## ScNiSn in Pnma
HSE12 results
density of states within about 0.4 eV of the Fermi level: 0.319 states/eV per atom

## GaIn3S4Te2 in Cm
r²SCAN results
density of states within about 0.4 eV of the Fermi level: 0.060 states/eV per atom

## Al5Fe in I4/mcm, point defect In_Al (2-fold site), 1 in 40
PBEsol results
density of states within about 0.4 eV of the Fermi level: 0.615 states/eV per atom

## CMo6N7Nb2 in P3m1, point defect P_N (site 6 of 7), 14.3% P
r2SCAN+rVV10 results
density of states within about 0.4 eV of the Fermi level: 0.351 states/eV per atom

## Ag5Pt6 in C2/m
HSE12 results
density of states within about 0.4 eV of the Fermi level: 0.402 states/eV per atom

## GeOSc in P4/nmm, point defect Cl_O, 1 in 8
r²SCAN results
density of states within about 0.4 eV of the Fermi level: 0.199 states/eV per atom

## Nb2Si in I4/mcm
LDA results
density of states within about 0.4 eV of the Fermi level: 0.724 states/eV per atom

## Sr2CaCu2 in P4/mbm, Cd substituting for Ca, 1 in 6
r²SCAN results
density of states within about 0.4 eV of the Fermi level: 0.618 states/eV per atom

## MnTa2S4Se2 in P3m1, Zr substituting for Ta (site 1 of 2), 1 in 8
MS-PBEl results
remark: not the ground state
density of states within about 0.4 eV of the Fermi level: 0.487 states/eV per atom
spin polarisation near the Fermi level: 13.52 %
net spin moment of the cell: 13.71 μB
largest spin moment on one atom: 3.205 μB

## Mg3Sr4 in Cmmm, point defect Zn_Mg, 1 in 12
r2SCAN+rVV10 results
density of states within about 0.4 eV of the Fermi level: 1.015 states/eV per atom

## CuHfPd2 in Pmmn, point defect Ti_Hf, 1 in 8
HSE06 results
density of states within about 0.4 eV of the Fermi level: 0.335 states/eV per atom

## ordered Mg2.5Zn0.5Ag in Pbam, point defect Li_Zn, 1 in 4
PBEsol results
density of states within about 0.4 eV of the Fermi level: 0.297 states/eV per atom

## GaPt12Sn3 in P4/mmm, point defect Sn_Pt^{×} (site 2 of 5), 32-atom cell
r2SCAN+SOC results
density of states within about 0.4 eV of the Fermi level: 0.447 states/eV per atom

## BaPt2In in P63/mmc
r²SCAN results
remark: doubtful
density of states within about 0.4 eV of the Fermi level: 0.364 states/eV per atom

## Cu2HgSnS2Te2 in Fmm2
PBEsol results
density of states within about 0.4 eV of the Fermi level: 0.184 states/eV per atom

## Hf4O in Pm-3m, neutral O interstitial, 40-atom cell
HSE06 results
density of states within about 0.4 eV of the Fermi level: 0.460 states/eV per atom